Relaxed structures from a DFT study of interstitial C at the coincidence interface of Al-terminated θ-CuAl2(001) with TiN(001)

They can include metastable forms and reference structures, such as a clean host or a free molecule. Learned potentials proposed many of the starting structures, and made any amorphous part.

A periodic cell (Al48CCu24N32Ti32), relaxed in r2SCAN with the first 28 atoms held:
137
Lattice="6.0007 6.0007 0 -6.0007 6.0007 0 0 0 23.5933" pbc="T T T"
N 0.002 0.001 19.098
Ti 1.493 1.511 19.114
N -2.999 3.001 19.098
N 0.002 3.002 19.076
N 3.002 3.002 19.098
Ti -4.49 4.511 19.114
Ti -1.49 4.492 19.114
Ti 1.511 4.511 19.114
N -2.999 6.002 19.076
N 0.002 6.002 19.098
N 3.002 6.002 19.076
Ti -1.508 7.493 19.114
Ti 1.493 7.511 19.114
Ti 4.493 7.493 19.114
N 0.002 9.002 19.076
Ti -1.49 10.494 19.114
Cu 0.002 0.001 21.013
Cu -2.999 3.001 21.013
Cu 3.002 3.002 21.013
Cu 0.002 6.002 21.013
Al 0.997 2.007 22.212
Al -0.994 3.996 22.212
Al -3.994 5.007 22.212
Al 2.007 5.007 22.212
Al -2.004 6.997 22.212
Al 3.997 6.997 22.212
Al 0.997 8.007 22.212
Al -0.994 9.998 22.212
Al -0.95 2.068 0.996
Al 0.957 3.978 0.997
Al -2.041 5.064 0.994
Al 3.956 5.071 0.982
Al -3.947 6.976 0.989
Al 2.048 6.984 0.999
Al -0.946 8.068 0.985
Al 0.961 9.979 1.004
Cu 0.003 0.036 2.183
Cu -2.991 3.033 2.223
Cu 3.012 3.035 2.19
Cu 0.003 6.034 2.188
Al 0.972 2.082 3.357
Al -0.949 4.014 3.404
Al -3.956 5.088 3.379
Al 2.047 5.088 3.357
Al -2.021 7.018 3.371
Al 3.971 7.006 3.404
Al 0.965 8.082 3.388
Al -0.954 10.017 3.369
Cu 0.019 0.057 4.567
Cu -2.999 3.063 4.623
Cu 3.01 3.066 4.572
Cu 0.018 6.06 4.575
Al 3.982 5.115 5.75
Al -3.929 7.028 5.739
Al -0.927 2.121 5.766
Al 0.985 4.042 5.776
Al -2.048 5.143 5.761
Al 2.059 7.026 5.8
Al -0.941 8.115 5.762
Al 0.959 10.031 5.808
Cu 0.041 0.08 6.986
Cu -3.008 3.089 7.028
Cu 3.032 3.097 6.992
Cu 0.032 6.091 6.998
Al 0.987 2.149 7.965
Al -0.978 4.106 8.03
Al 2.138 5.208 8.044
Al -0.91 10.032 8.042
Al -2.042 7.019 8.058
Al 4.059 7.081 8.108
Al -3.944 5.148 8.189
Al 0.951 8.113 8.166
Cu 0.036 6.048 9.543
Cu 0.005 0.025 9.572
Cu -2.966 3.007 9.574
Cu -0.274 2.809 9.921
Al 1.585 4.32 10.669
Al -1.677 4.732 10.748
Al -4.295 7.531 10.71
C -2.893 8.985 10.68
Al 4.219 7.191 10.832
Al 1.487 7.507 10.799
Al -1.481 7.584 10.794
Al -1.516 10.412 10.785
Al 1.423 10.435 10.777
N -4.501 4.501 12.748
N -1.507 4.493 12.716
N 1.486 4.485 12.683
N -4.505 7.484 12.71
Ti -0.017 2.987 12.792
Ti 2.986 2.995 12.847
N -1.483 7.492 12.774
N 1.489 7.486 12.765
N 4.484 7.478 12.758
N -1.491 10.489 12.779
Ti -2.997 2.999 12.872
Ti -5.994 6.001 12.879
Ti -3.009 5.993 12.869
Ti 0.008 5.968 12.869
Ti 2.967 5.965 12.884
Ti 0.02 9 12.88
N -0.004 2.99 14.877
Ti -1.5 4.494 14.867
Ti 1.498 4.481 14.88
N -2.998 5.996 14.909
N -0.003 5.991 14.902
N 2.998 5.991 14.917
Ti -4.499 7.5 14.883
Ti -1.503 7.501 14.893
Ti 1.494 7.493 14.887
Ti 4.5 7.493 14.88
N -2.998 8.992 14.927
N 0.001 8.995 14.918
N 2.999 8.994 14.902
Ti -1.502 10.487 14.898
Ti 1.498 10.499 14.884
N -0.002 11.996 14.905
Ti 0.002 0.004 17.002
N 1.499 1.502 17.042
Ti -2.995 2.999 17.005
Ti 0.001 2.999 17
Ti 2.996 2.997 17.008
N -4.497 4.501 17.042
N -1.496 4.496 17.037
N 1.501 4.498 17.042
Ti -2.996 5.998 17.005
Ti 0 5.99 17.003
Ti 3.001 5.998 17.004
N -1.501 7.496 17.047
N 1.499 7.5 17.044
N 4.5 7.498 17.041
Ti 0.002 8.998 17.009
N -1.497 10.498 17.049
Cu 0.003 0.011 23.402
Cu -3 3.013 23.421
Cu 3.001 3.012 23.405
Cu 0.003 6.011 23.402

A slab (Al48CCu24N32Ti32), relaxed in r2SCAN with the first 28 atoms held:
137
Lattice="6.0007 6.0007 0 -6.0007 6.0007 0 0 0 34.26" pbc="T T F"
N 0.001 3.001 12.831
N -2.999 6.002 12.831
N 3.002 6.001 12.831
N 0.001 9.002 12.831
N 0.001 0.001 12.852
Ti 1.492 1.51 12.868
N -2.999 3.001 12.852
N 3.002 3.001 12.852
Ti -4.491 4.51 12.868
Ti -1.49 4.492 12.868
Ti 1.51 4.51 12.868
N 0.001 6.001 12.852
Ti -1.508 7.493 12.868
Ti 1.492 7.511 12.868
Ti 4.493 7.492 12.868
Ti -1.49 10.493 12.868
Cu 0.001 0.001 14.768
Cu -2.999 3.001 14.768
Cu 3.002 3.001 14.768
Cu 0.001 6.001 14.768
Al 0.996 2.006 15.966
Al -0.994 3.996 15.966
Al -3.994 5.006 15.966
Al 2.007 5.006 15.966
Al -2.004 6.997 15.966
Al 3.997 6.996 15.966
Al 0.996 8.007 15.966
Al -0.994 9.997 15.966
N -1.499 1.501 6.492
N 1.501 1.501 6.493
N -4.499 4.501 6.492
N -1.499 4.501 6.493
N 1.502 4.501 6.492
N 4.502 4.501 6.493
N -1.499 7.501 6.492
N 1.501 7.502 6.493
Ti 0.002 0.001 6.655
Ti -2.999 3.001 6.655
Ti 0.001 3.001 6.654
Ti 3.002 3.001 6.655
Ti -2.999 6.001 6.654
Ti 0.001 6.002 6.655
Ti 3.002 6.002 6.654
Ti 0.002 9.002 6.653
N 0.002 0.001 8.643
N -2.999 3.001 8.643
N 0.001 3.001 8.63
N 3.002 3.001 8.643
N -2.999 6.002 8.631
N 0.001 6.002 8.643
N 3.002 6.001 8.631
N 0.002 9.002 8.631
Ti -1.5 1.5 8.662
Ti 1.502 1.502 8.661
Ti -4.499 4.502 8.662
Ti -1.499 4.501 8.661
Ti 1.502 4.502 8.662
Ti -1.499 7.501 8.662
Ti 1.501 7.502 8.661
Ti -1.499 10.501 8.661
Ti 0.001 3.001 10.745
Ti -2.999 6.001 10.745
Ti 3.001 6.002 10.745
Ti 0.002 9.002 10.745
Ti 0.001 0.001 10.751
N 1.5 1.502 10.803
Ti -2.999 3.001 10.753
Ti 3.001 3.001 10.751
N -4.497 4.503 10.802
N -1.497 4.5 10.802
N 1.503 4.503 10.803
Ti 0.001 6.001 10.753
N -1.501 7.5 10.802
N 1.5 7.503 10.802
N 4.5 7.5 10.802
N -1.497 10.5 10.803
Cu -2.998 3 17.168
Cu -6 5.999 17.177
Cu 0.002 5.999 17.168
Cu -2.996 9.002 17.178
Al -0.947 2.039 18.35
Al -2.043 5.043 18.341
Al 2.052 6.952 18.341
Al 0.961 3.954 18.352
Al 3.957 5.044 18.367
Al -3.956 6.959 18.357
Al -0.952 8.044 18.353
Al 0.956 9.954 18.352
Cu -2.994 2.994 19.556
Cu -5.995 5.998 19.581
Cu 0.006 5.997 19.557
Cu -2.996 8.997 19.583
Al -0.945 3.946 20.719
Al -3.953 5.032 20.739
Al 2.049 5.028 20.747
Al -2.039 6.953 20.737
Al 3.974 6.951 20.745
Al 0.969 8.033 20.727
Al 0.966 2.032 20.766
Al -0.953 9.956 20.761
Cu -2.987 2.987 21.931
Cu 0.01 5.991 21.931
Cu -2.988 8.987 21.983
Cu 0.012 11.985 21.982
Al -0.934 2.027 23.148
Al 0.972 3.937 23.147
Al -2.04 5.038 23.113
Al 2.078 6.92 23.107
Al -0.951 8.031 23.145
Al 0.966 9.946 23.138
Al 4 4.996 23.194
Al -3.945 6.943 23.175
Cu 0.025 5.995 24.307
Cu 3.002 8.97 24.306
Cu -5.967 5.984 24.407
Cu -2.988 8.965 24.409
Al 0.963 2.032 25.524
Al -0.976 3.972 25.451
Al -3.892 4.999 25.506
Al 2.081 5.011 25.518
Al -2.006 6.886 25.505
Al 3.984 6.918 25.516
Al 0.976 8.019 25.468
Al -0.94 9.941 25.584
Cu -2.911 2.94 26.75
Cu 0.058 5.903 26.751
Cu -5.932 5.936 26.934
Cu -2.932 8.928 26.933
C 1.064 1.917 27.565
Al 3.832 5.165 27.787
Al -3.541 6.548 27.829
Al 1.972 7.023 27.824
Al -0.816 7.96 27.773
Al 1.031 9.813 27.77
Al -0.951 2.013 27.875
Al 0.978 3.932 27.869
Al -1.692 4.686 28.081

A slab (Al48CCu24N32Ti32), relaxed in r2SCAN with the first 28 atoms held:
137
Lattice="6.0007 6.0007 0 -6.0007 6.0007 0 0 0 34.26" pbc="T T F"
N 0.001 3.001 12.831
N -2.999 6.002 12.831
N 3.002 6.001 12.831
N 0.001 9.002 12.831
N 0.001 0.001 12.852
Ti 1.492 1.51 12.868
N -2.999 3.001 12.852
N 3.002 3.001 12.852
Ti -4.491 4.51 12.868
Ti -1.49 4.492 12.868
Ti 1.51 4.51 12.868
N 0.001 6.001 12.852
Ti -1.508 7.493 12.868
Ti 1.492 7.511 12.868
Ti 4.493 7.492 12.868
Ti -1.49 10.493 12.868
Cu 0.001 0.001 14.768
Cu -2.999 3.001 14.768
Cu 3.002 3.001 14.768
Cu 0.001 6.001 14.768
Al 0.996 2.006 15.966
Al -0.994 3.996 15.966
Al -3.994 5.006 15.966
Al 2.007 5.006 15.966
Al -2.004 6.997 15.966
Al 3.997 6.996 15.966
Al 0.996 8.007 15.966
Al -0.994 9.997 15.966
N -1.499 1.501 6.492
N 1.501 1.501 6.493
N -4.5 4.501 6.492
N -1.499 4.501 6.493
N 1.501 4.501 6.492
N 4.502 4.501 6.493
N -1.5 7.502 6.492
N 1.501 7.502 6.493
Ti 0.001 0.001 6.655
Ti -2.999 3.001 6.654
Ti 0.001 3.001 6.653
Ti 3.001 3.001 6.655
Ti -3 6.002 6.653
Ti 0.001 6.001 6.655
Ti 3.001 6.001 6.653
Ti 0.001 9.002 6.653
N 0.001 0.001 8.643
N -2.999 3.001 8.642
N 0.001 3.001 8.631
N 3.001 3.001 8.643
N -2.999 6.001 8.63
N 0.001 6.001 8.643
N 3.001 6.002 8.63
N 0.001 9.002 8.63
Ti -1.5 1.501 8.661
Ti 1.501 1.501 8.661
Ti -4.499 4.501 8.661
Ti -1.499 4.5 8.661
Ti 1.501 4.503 8.662
Ti 4.502 4.501 8.661
Ti -1.499 7.5 8.661
Ti 1.501 7.503 8.661
Ti 0.001 3.001 10.744
Ti -2.999 6.001 10.745
Ti 3.002 6.002 10.744
Ti 0.002 9.002 10.744
N 1.5 1.502 10.802
Ti -3 3.001 10.754
N -4.498 4.503 10.802
N -1.497 4.499 10.801
N 1.503 4.502 10.803
Ti -5.999 6.001 10.752
Ti 0.001 6.001 10.751
N -1.501 7.5 10.802
N 1.5 7.503 10.802
N 4.5 7.5 10.802
Ti -2.999 9.001 10.751
N -1.497 10.501 10.802
Cu -2.997 3.002 17.189
Cu -5.997 6.002 17.17
Cu 0.001 6.002 17.168
Cu -2.999 9 17.164
Al 3.961 5.044 18.341
Al -3.949 6.956 18.346
Al -0.946 8.051 18.346
Al -0.951 2.045 18.355
Al 0.957 3.96 18.352
Al -2.041 5.045 18.358
Al 2.044 6.96 18.353
Al 0.957 9.96 18.36
Cu 0.005 0.005 19.562
Cu -2.996 2.999 19.59
Cu 0.003 6.005 19.562
Cu -2.995 9.003 19.552
Al 0.969 2.042 20.735
Al 2.041 5.04 20.73
Al -2.026 6.97 20.735
Al -0.959 9.972 20.728
Al -0.949 3.971 20.766
Al -3.959 5.047 20.764
Al 3.959 6.951 20.756
Al 0.957 8.038 20.764
Cu -2.99 9.008 21.942
Cu 0.002 0.008 21.954
Cu -2.993 2.998 21.981
Cu 0.006 6.005 21.96
Al 0.95 3.969 23.133
Al 3.966 5.07 23.112
Al -3.925 6.947 23.1
Al -0.94 8.049 23.138
Al -0.964 2.045 23.172
Al -2.029 5.046 23.165
Al 2.051 6.976 23.164
Al 0.961 9.963 23.162
Cu 0.007 0.032 24.369
Cu -2.984 3.011 24.385
Cu 3.031 3.036 24.354
Cu 0.014 6.022 24.396
Al 0.967 2.134 25.308
Al 2.181 5.171 25.362
Al -2.114 6.956 25.422
Al -0.91 9.97 25.442
Al -4.022 4.993 25.523
Al 0.994 8.049 25.516
Al -1.061 4.104 25.573
Al 4.113 7.126 25.714
Cu -5.952 6.031 26.939
Cu -0.13 6.069 26.927
Cu -2.923 3.021 27.046
Cu -0.299 2.556 27.298
Al -2.474 5.422 27.727
Al 0.802 9.763 27.74
Al 1.984 6.859 27.752
Al 1.371 4.159 27.871
Al 4.035 4.818 27.901
Al -4.028 7.559 27.917
Al -1.297 8.154 27.857
C 3.05 3.179 28.287
Al 4.375 7.283 28.681

A slab (Al48Cu24N32Ti32), relaxed in r2SCAN with the first 28 atoms held:
136
Lattice="6.0007 6.0007 0 -6.0007 6.0007 0 0 0 34.26" pbc="T T F"
N 0.001 3.001 12.831
N -2.999 6.002 12.831
N 3.002 6.001 12.831
N 0.001 9.002 12.831
N 0.001 0.001 12.852
Ti 1.492 1.51 12.868
N -2.999 3.001 12.852
N 3.002 3.001 12.852
Ti -4.491 4.51 12.868
Ti -1.49 4.492 12.868
Ti 1.51 4.51 12.868
N 0.001 6.001 12.852
Ti -1.508 7.493 12.868
Ti 1.492 7.511 12.868
Ti 4.493 7.492 12.868
Ti -1.49 10.493 12.868
Cu 0.001 0.001 14.768
Cu -2.999 3.001 14.768
Cu 3.002 3.001 14.768
Cu 0.001 6.001 14.768
Al 0.996 2.006 15.966
Al -0.994 3.996 15.966
Al -3.994 5.006 15.966
Al 2.007 5.006 15.966
Al -2.004 6.997 15.966
Al 3.997 6.996 15.966
Al 0.996 8.007 15.966
Al -0.994 9.997 15.966
N -1.499 1.501 6.492
N 1.501 1.501 6.492
N -4.499 4.501 6.492
N -1.499 4.501 6.493
N 1.501 4.501 6.492
N 4.502 4.501 6.493
N -1.499 7.502 6.492
N 1.501 7.501 6.493
Ti 0.001 0.001 6.654
Ti -2.999 3.001 6.655
Ti 0.001 3.001 6.653
Ti 3.002 3.001 6.654
Ti -2.999 6.001 6.653
Ti 0.001 6.001 6.655
Ti 3.002 6.001 6.653
Ti 0.001 9.002 6.653
N 0.001 0.001 8.643
N -2.999 3.001 8.643
N 0.001 3.001 8.63
N 3.001 3.001 8.642
N -2.999 6.001 8.63
N 0.001 6.001 8.642
N 3.002 6.001 8.63
N 0.001 9.002 8.63
Ti -1.5 1.5 8.661
Ti 1.501 1.502 8.661
Ti -4.499 4.502 8.661
Ti -1.499 4.5 8.661
Ti 1.502 4.502 8.662
Ti -1.5 7.501 8.661
Ti 1.501 7.502 8.662
Ti -1.499 10.501 8.661
Ti 0.001 3.001 10.745
Ti -2.999 6.002 10.745
Ti 3.002 6.001 10.744
Ti 0.001 9.002 10.744
Ti 0.002 0 10.753
N 1.5 1.502 10.801
Ti -2.999 3.001 10.752
Ti 3.002 3 10.752
N -4.498 4.503 10.802
N -1.497 4.5 10.802
N 1.503 4.503 10.803
Ti 0.001 6.001 10.752
N -1.501 7.5 10.802
N 1.5 7.503 10.802
N 4.5 7.5 10.803
N -1.497 10.5 10.802
Cu -2.997 3.002 17.182
Cu -5.997 6.002 17.174
Cu 0.002 6.002 17.172
Cu -2.999 9.001 17.168
Al 3.96 5.045 18.343
Al -3.95 6.959 18.349
Al -0.953 2.047 18.36
Al 0.955 3.959 18.357
Al -2.044 5.045 18.36
Al 2.05 6.963 18.357
Al -0.946 8.053 18.351
Al 0.957 9.957 18.363
Cu 0.005 0.005 19.569
Cu -2.996 3.002 19.591
Cu 3.005 3.006 19.555
Cu 0.004 6.006 19.565
Al 0.962 2.05 20.738
Al 2.048 5.046 20.735
Al -2.029 6.974 20.737
Al -0.958 9.969 20.733
Al -0.956 3.968 20.759
Al -3.951 5.044 20.755
Al 3.961 6.964 20.76
Al 0.966 8.044 20.759
Cu 3.006 3.01 21.944
Cu -2.992 3.007 22.001
Cu -5.996 6.003 21.954
Cu 0.006 6.008 21.953
Al 0.958 3.967 23.137
Al 3.961 5.07 23.133
Al -3.922 6.947 23.103
Al -0.947 8.064 23.136
Al -0.977 2.041 23.189
Al -2.028 5.038 23.18
Al 2.059 6.983 23.174
Al 0.979 9.973 23.186
Cu 0.006 6.019 24.35
Cu 0.003 0.025 24.358
Cu -2.984 3.03 24.444
Cu 3.028 3.05 24.37
Al 0.973 2.102 25.288
Al 2.116 5.149 25.409
Al -2.112 6.969 25.412
Al -0.897 9.953 25.425
Al 0.985 8.045 25.507
Al -0.964 4.037 25.57
Al -4.013 5.047 25.584
Al 4.074 7.079 25.688
Cu -0.08 6.066 26.82
Cu -0.032 11.943 26.92
Cu -2.868 3.012 27.063
Cu -0.225 2.447 27.337
Al 3.845 4.687 27.683
Al -2.296 5.383 27.737
Al -4.009 7.397 27.744
Al -1.22 8.078 27.731
Al 1.242 4.212 27.847
Al 1.9 6.934 27.829
Al 0.819 9.769 27.751
Al 4.358 7.129 28.601

A slab (Al48CCu24N32Ti32), relaxed in r2SCAN with the first 28 atoms held:
137
Lattice="6.0007 6.0007 0 -6.0007 6.0007 0 0 0 34.26" pbc="T T F"
N 0.001 3.001 12.831
N -2.999 6.002 12.831
N 3.002 6.001 12.831
N 0.001 9.002 12.831
N 0.001 0.001 12.852
Ti 1.492 1.51 12.868
N -2.999 3.001 12.852
N 3.002 3.001 12.852
Ti -4.491 4.51 12.868
Ti -1.49 4.492 12.868
Ti 1.51 4.51 12.868
N 0.001 6.001 12.852
Ti -1.508 7.493 12.868
Ti 1.492 7.511 12.868
Ti 4.493 7.492 12.868
Ti -1.49 10.493 12.868
Cu 0.001 0.001 14.768
Cu -2.999 3.001 14.768
Cu 3.002 3.001 14.768
Cu 0.001 6.001 14.768
Al 0.996 2.006 15.966
Al -0.994 3.996 15.966
Al -3.994 5.006 15.966
Al 2.007 5.006 15.966
Al -2.004 6.997 15.966
Al 3.997 6.996 15.966
Al 0.996 8.007 15.966
Al -0.994 9.997 15.966
N -1.499 1.501 6.491
N 1.502 1.501 6.493
N -4.499 4.501 6.492
N -1.498 4.502 6.492
N 1.502 4.501 6.491
N 4.503 4.501 6.492
N -1.499 7.502 6.491
N 1.502 7.502 6.493
Ti 0.002 0.001 6.654
Ti -2.998 3.001 6.654
Ti 0.002 3.002 6.653
Ti 3.002 3.001 6.654
Ti -2.998 6.002 6.653
Ti 0.002 6.001 6.655
Ti 3.002 6.002 6.653
Ti 0.002 9.002 6.653
N 0.002 0.001 8.642
N -2.999 3.001 8.643
N 0.002 3.001 8.63
N 3.002 3.001 8.643
N -2.999 6.002 8.63
N 0.002 6.002 8.642
N 3.002 6.002 8.63
N 0.002 9.002 8.63
Ti -1.498 1.5 8.661
Ti 1.502 1.502 8.66
Ti -4.499 4.503 8.661
Ti -1.499 4.501 8.661
Ti 1.503 4.502 8.661
Ti -1.499 7.501 8.661
Ti 1.502 7.503 8.661
Ti -1.498 10.502 8.66
Ti 0.001 3.001 10.744
Ti -2.999 6.002 10.744
Ti 3.002 6.002 10.744
Ti 0.002 9.002 10.744
Ti 0.001 0.001 10.754
N 1.5 1.503 10.801
Ti -2.999 3.001 10.752
Ti 3.002 3.001 10.752
N -4.497 4.503 10.802
N -1.497 4.5 10.802
N 1.503 4.503 10.802
Ti 0.001 6.001 10.751
N -1.5 7.5 10.802
N 1.5 7.503 10.802
N 4.5 7.5 10.802
N -1.497 10.501 10.801
Cu -2.998 3.004 17.174
Cu 3.002 3.002 17.168
Cu -5.996 6.003 17.188
Cu 0.002 6.001 17.17
Al 3.96 5.045 18.345
Al 2.052 6.963 18.35
Al -0.947 8.05 18.348
Al -0.949 2.05 18.359
Al 0.957 3.96 18.354
Al -2.04 5.05 18.352
Al -3.949 6.962 18.357
Al 0.96 9.96 18.364
Cu 0.002 0.004 19.585
Cu -2.99 3.01 19.569
Cu 0.009 6.01 19.564
Cu -2.993 9.006 19.558
Al 2.053 5.051 20.727
Al -2.017 6.981 20.74
Al 0.984 8.04 20.745
Al -0.946 9.957 20.747
Al 0.971 2.055 20.76
Al -0.95 3.975 20.751
Al -3.946 5.045 20.762
Al 3.963 6.979 20.767
Cu 3.021 3.021 21.943
Cu -2.989 3.022 21.971
Cu -5.991 6.002 21.972
Cu 0.024 6.018 21.96
Al 0.975 3.967 23.135
Al -2.009 5.056 23.141
Al -3.922 6.957 23.12
Al -0.919 8.07 23.139
Al -0.947 2.058 23.161
Al 3.972 5.067 23.164
Al 2.071 6.995 23.163
Al 0.974 9.969 23.192
Cu -2.963 9.012 24.349
Cu 0.016 0.02 24.364
Cu -2.961 3.032 24.408
Cu 0.05 6.024 24.389
Al 1.048 1.997 25.441
Al -0.859 3.969 25.418
Al 2.171 5.123 25.395
Al -2.035 6.94 25.41
Al -3.952 5.035 25.515
Al 0.977 8.075 25.497
Al -0.975 10.023 25.544
Al 4.057 7.066 25.584
Cu 2.933 3.042 26.861
Cu 0.024 0.088 26.957
Cu -2.858 3.096 26.988
Al -0.288 2.584 27.687
Al -3.66 6.716 27.675
Al -0.939 7.939 27.777
Al 0.896 9.954 27.759
Al 1.236 4.721 27.941
Al -1.506 5.216 27.861
Al 4.227 4.635 28.125
Cu 3.959 6.974 28.073
C 0.088 6.299 28.317
Al 1.671 7.428 28.292

A slab (Al48Cu24N32Ti32), relaxed in r2SCAN with the first 28 atoms held:
136
Lattice="6.0007 6.0007 0 -6.0007 6.0007 0 0 0 34.26" pbc="T T F"
N 0.001 3.001 12.831
N -2.999 6.002 12.831
N 3.002 6.001 12.831
N 0.001 9.002 12.831
N 0.001 0.001 12.852
Ti 1.492 1.51 12.868
N -2.999 3.001 12.852
N 3.002 3.001 12.852
Ti -4.491 4.51 12.868
Ti -1.49 4.492 12.868
Ti 1.51 4.51 12.868
N 0.001 6.001 12.852
Ti -1.508 7.493 12.868
Ti 1.492 7.511 12.868
Ti 4.493 7.492 12.868
Ti -1.49 10.493 12.868
Cu 0.001 0.001 14.768
Cu -2.999 3.001 14.768
Cu 3.002 3.001 14.768
Cu 0.001 6.001 14.768
Al 0.996 2.006 15.966
Al -0.994 3.996 15.966
Al -3.994 5.006 15.966
Al 2.007 5.006 15.966
Al -2.004 6.997 15.966
Al 3.997 6.996 15.966
Al 0.996 8.007 15.966
Al -0.994 9.997 15.966
N -1.499 1.501 6.492
N 1.501 1.501 6.493
N -4.499 4.501 6.492
N -1.499 4.501 6.493
N 1.501 4.501 6.492
N 4.502 4.501 6.493
N -1.499 7.502 6.492
N 1.501 7.502 6.493
Ti 0.001 0.001 6.655
Ti -2.999 3.001 6.655
Ti 0.001 3.001 6.654
Ti 3.001 3.001 6.655
Ti -2.999 6.001 6.653
Ti 0.001 6.001 6.655
Ti 3.001 6.001 6.654
Ti 0.001 9.002 6.654
N 0.001 0.001 8.643
N -2.999 3.001 8.643
N 0.001 3.001 8.63
N 3.001 3.001 8.643
N -2.999 6.001 8.63
N 0.001 6.001 8.642
N 3.001 6.001 8.63
N 0.001 9.002 8.63
Ti -1.499 1.5 8.661
Ti 1.501 1.501 8.661
Ti -4.499 4.502 8.661
Ti -1.499 4.5 8.662
Ti 1.502 4.502 8.662
Ti 4.502 4.501 8.661
Ti -1.5 7.501 8.662
Ti 1.501 7.502 8.662
Ti 0.001 3.001 10.745
Ti -2.999 6.001 10.745
Ti 3.001 6.001 10.745
Ti 0.001 9.002 10.744
Ti 0.001 0 10.752
N 1.5 1.502 10.802
Ti -2.999 3.001 10.751
Ti 3.002 3.001 10.753
N -4.498 4.503 10.802
N -1.497 4.499 10.802
N 1.503 4.503 10.803
Ti 0.001 6.001 10.752
N -1.501 7.5 10.802
N 1.5 7.503 10.802
N 4.5 7.5 10.803
N -1.497 10.5 10.802
Cu 0.002 0.001 17.18
Cu -2.999 3.001 17.174
Cu 3.002 3.001 17.173
Cu -0.001 6 17.17
Al 0.949 3.953 18.347
Al -0.954 2.04 18.367
Al -2.049 5.045 18.354
Al 3.957 5.043 18.352
Al -3.958 6.957 18.358
Al 2.044 6.956 18.351
Al -0.956 8.041 18.351
Al 0.945 9.952 18.357
Cu 2.997 3.003 19.567
Cu 0 5.993 19.566
Cu 2.993 9 19.569
Cu -0.003 11.992 19.585
Al 0.952 2.03 20.75
Al -0.968 3.953 20.744
Al 2.036 5.041 20.735
Al -2.042 6.954 20.725
Al 0.96 8.027 20.743
Al -0.956 9.954 20.749
Al -3.967 5.032 20.758
Al 3.955 6.958 20.755
Cu -3.004 8.994 21.942
Cu -0.011 5.989 21.958
Cu 5.99 5.991 21.991
Cu 2.989 8.988 21.961
Al 0.94 3.955 23.148
Al -2.053 5.018 23.136
Al -3.966 6.93 23.141
Al -0.951 8.037 23.137
Al -0.969 2.03 23.167
Al 3.946 5.042 23.175
Al 2.035 6.943 23.152
Al 0.958 9.961 23.177
Cu 2.986 2.985 24.306
Cu -0.008 5.991 24.396
Cu 5.994 5.996 24.417
Cu 3 8.983 24.388
Al -0.936 3.943 25.422
Al -2.114 6.864 25.395
Al 0.882 8.09 25.375
Al 0.965 2.036 25.489
Al 2.016 5.004 25.513
Al 3.921 6.933 25.511
Al -1.021 9.99 25.528
Al -4.015 4.95 25.592
Cu -2.975 8.905 26.735
Cu 2.968 8.862 26.949
Cu 5.922 5.996 26.974
Al -0.575 2.508 27.721
Al -1.967 5.058 27.676
Al -3.878 6.841 27.713
Al 1.409 6.811 27.675
Al 0.817 9.701 27.739
Al -1.081 7.733 27.759
Al 1.388 4.202 28.021
Cu 3.784 6.756 28.009
Al 4.258 4.423 28.178
